Simulation summary

1. PtPd3Cu3 [R-3, rhombohedral], (0001) surface, thickness t = 8.7 Å: DFT-PBEsol work function 5.34 eV
2. TiTaMoRh [F-43m], (110) surface, 8.8 Å film: r²SCAN+SOC work function 4.59 eV